Task: estimate the LDA on r2SCAN+rVV10 geometries result for a slab model of the orthorhombic Pca21 ZrO2 (101) surface (free-standing, 4 cation layers) (P ∥ c, 3 H2O(ads) per face and 1 H⁺ transferred (+ face → − face) per 37 Å² cell) (remark: not checked against measurements; sensitive to the arrangement of H).
Answer: vacuum level at the polarization's positive face minus that at its negative face -0.38 eV

Task: estimate the LDA on r2SCAN+rVV10 geometries result for a slab model of the orthorhombic Pca21 Hf0.5Zr0.5O2 (101) surface (free-standing, 8 cation layers) (c is the polar axis, cation planes alternate between Hf and Zr, added ion pairs (H⁺ on the negative surface, OH⁻ on the positive), 3 per 1×2 cell of 74 Å²) (remark: not checked against measurements; sensitive to the arrangement of H).
Answer: vacuum level at the polarization's positive face minus that at its negative face 0.87 eV

Task: estimate the r2SCAN+rVV10 result for a slab model of the orthorhombic Pca21 HfO2 (001) surface (free-standing, 6 cation layers) (polar axis along c, under -3% biaxial strain, 1 OH⁻ adsorbed on the positive surface and 1 H⁺ on the negative surface per 25 Å² cell) (remark: not checked against measurements; sensitive to the arrangement of H).
Answer: vacuum level at the polarization's positive face minus that at its negative face -0.60 eV